Computed values

NiTe₂ contact to monolayer ZrS₂ by r2SCAN+rVV10 with HSE06 band edges (remark: this method failed a lab check: a barrier's change between two contacts, against spectra) → electron Schottky barrier 0.296 eV, hole Schottky barrier 1.69 eV
MgO (100) covered by ZnAl₂O₄ (100) by r2SCAN+rVV10 → work of interfacial separation 1.54 J m⁻², shortest interatomic distance across the interface 1.81 Å, interfacial dipole energy 2.10 eV
Zr₆NiGa₂ in No. 189 by DFT (r2SCAN) (remark: the magnetic order is undecided) → maximum on-site magnetic moment 0.05 Bohr magnetons, J_s 0.05 T, unsigned degree of spin polarisation at E_F 19 %, min(E_non-FM) − E_FM 0.0 meV per magnetic atom
Fm-3m LaH2(111) on Fm-3m Cu(111), fit 4 by r2SCAN+rVV10 → work of interfacial separation 2.09 J m⁻², shortest interatomic distance across the interface 1.78 Å, contact potential difference -2.06 eV
CdSe/ZnTe on CdSe0.75Te0.25(110) by HSE06 with spin–orbit coupling → conduction band offset (ZnTe relative to CdSe) 1.22 eV, valence band offset (CdSe relative to ZnTe) -0.765 eV, calculated E_g(CdSe) 1.27 eV, calculated E_g(ZnTe) 1.73 eV; vs measured: the interface of ZnTe with CdSe: valence band offset = 0.64 eV (ZnTe's edge is the higher, film); the interface of ZnTe with CdSe (zincblende): conduction band offset = 1.22 eV (in size, film, type II alignment, x-ray photoelectron spectroscopy)
trigonal Si₃N₄ (101̄0) covered by FeCo (110) by r2SCAN+rVV10 → shortest interatomic distance across the interface 1.95 Å, interfacial dipole energy 0.322 eV
Ca₃AsBr₃ in No. 221 by DFT (r2SCAN) → V/N 29.7 Å³/atom
I4/mcm Ta5Si3(110) on Cmc21 Rb2S3(110) by r2SCAN+rVV10 → shortest interatomic distance across the interface 2.42 Å, interfacial dipole energy 0.579 eV